First-principles data

HfZr$_{2}$Ir$_{2}$In$_{3}$ (space group Amm2, No. 38); DFT-r2SCAN; Hf 5d partial density of states at the Fermi level per eV per Hf atom 0.30; Zr 4d partial density of states at the Fermi level per eV per Zr atom 0.37; Ir 5d partial density of states at the Fermi level per eV per Ir atom 0.38; In 5s partial density of states at the Fermi level per eV per In atom 0.021; In 5p partial density of states at the Fermi level per eV per In atom 0.16
Na2PbZnF8 (space group Cmmm); r²SCAN shifted to the HSE06 gap; n(0) 1.47; ion-clamped dielectric constant 2.17; n(589 nm) 1.49; Δn (long-wavelength limit) 0.059; Δn at 589 nm 0.065; ν$_{d}$ 46
Pr$_{3}$Cu$_{4}$Sn$_{4}$ (space group Immm, No. 71); DFT-r2SCAN; mean net atomic charge of Pr from Bader analysis 1.44 e; mean net atomic charge of Cu from Bader analysis -0.33 e; mean net atomic charge of Sn from Bader analysis -0.76 e
Pd2RuF8 (space group C2/m, #12); DFT-r2SCAN; bulk/shear modulus ratio 2.83; longitudinal sound velocity 3.74 km/s; v$_{t}$ 1.83 km/s; average speed of sound 2.06 km/s; characteristic Debye temperature Θ 259 K; κ$_{min}$ 0.74 W/m-K
CsKAuP (space group P21/m); r²SCAN+rVV10; Au–P nearest-neighbor distance 2.40 Å; K–P nearest-neighbor distance 3.37 Å; Cs–K nearest-neighbor distance 3.52 Å
CoPt$_{9}$Zn$_{2}$ (space group P4/mmm, No. 123); DFT-r2SCAN; largest on-site spin moment (sphere-integrated) 2.33 μ_B
Cs$_{3}$CrF$_{6}$ (space group C2/m, No. 12); DFT-HSE06; max abs(m) in Cr atomic spheres 2.44 μ_B
HfPd$_{5}$Pt$_{6}$ (space group P2/m, No. 10); DFT-r2SCAN; imaginary part of the interband dielectric function at 3 eV 12; imaginary part of the interband dielectric function at 5 eV 6.9
BaHfSe$_{3}$ (space group Cmcm, No. 63); r²SCAN+rVV10; Hf–Se nearest-neighbor distance 2.55 Å; Ba–Se nearest-neighbor distance 3.24 Å
YSc$_{2}$Pd$_{4}$Ga (space group R$\bar{3}$m, No. 166); DFT-r2SCAN; Pd–Ga nearest-neighbor distance 2.54 Å; Sc–Pd nearest-neighbor distance 2.71 Å; Y–Pd nearest-neighbor distance 3.01 Å
SrIn7 (space group Fm-3m); DFT-r2SCAN; imaginary part of the interband dielectric function at 3 eV 5.0; imaginary part of the interband dielectric function at 5 eV 2.1
BaAs$_{2}$P (space group C2/m, No. 12); r²SCAN+rVV10; band gap pressure coefficient -41.0 meV/GPa; calculated derivative of the band gap with respect to ln V 1.80 eV; calculated direct band gap deformation potential ∂E$_{g}$,dir/∂ln V 2.35 eV; modulus of hydrostatic compression 43.9 GPa
Tb$_{5}$NiPb$_{3}$ (space group P6$_{3}$/mcm, No. 193); DFT-r2SCAN; imaginary part of the interband dielectric function at 0.5 eV 52; imaginary part of the interband dielectric function at 0.75 eV 37; imaginary part of the interband dielectric function at 1 eV 23; imaginary part of the interband dielectric function at 1.25 eV 18; imaginary part of the interband dielectric function at 1.5 eV 19; imaginary part of the interband dielectric function at 2 eV 15
Au$_{8}$In$_{2}$Bi (space group P$\bar{1}$, No. 2); DFT-r2SCAN; unscreened plasma frequency 4.93 eV; rms Fermi velocity ⟨v_F²⟩^(1/2) 8.12 ×10⁵ m/s; resistivity–mean free path product (ρλ) 17.9 ×10⁻¹⁶ Ω m²; ħω_p,min 4.17 eV; ħω_p (max) 5.62 eV; ρ$_{0λ}$ along the best axis 14.8 ×10⁻¹⁶ Ω m²
BaSrZnO$_{3}$ (space group Cmcm, No. 63); DFT-r2SCAN; mean net atomic charge of Ba from Bader analysis 1.54 e; mean net atomic charge of Sr from Bader analysis 1.55 e; mean net atomic charge of Zn from Bader analysis 1.12 e; mean net atomic charge of O from Bader analysis -1.40 e
Y4Ag3Sn (space group I4/mmm); DFT-r2SCAN; hyperbolic spectral bandwidth Δ(ħω) 0.00 eV; avg. Im ε$_{inter}$ for λ from 800 to 2500 nm 25